crystal	space group	functional	result
ordered MgSiAs₁.₅P₀.₅	C2	HSE06	calculated min. direct gap 1.83 eV; calculated fundamental gap including spin–orbit effects 1.80 eV
KScTe₂	R-3m	the relaxation of a second structure type (r2SCAN)	DFT-calculated bandgap of the chalcopyrite phase 2.40 eV
La2IrB10	Pbam	r²SCAN	mass per unit volume 6.78 g/cc; energy above the lowest-energy combination of other phases -8 meV per atom; cohesive energy of the solid 6.57 eV per atom; DOS(EF) 0.16 per eV per atom
Ca₄Ga₃Ge	Pmm2	r²SCAN	calculated bandgap 0.00 eV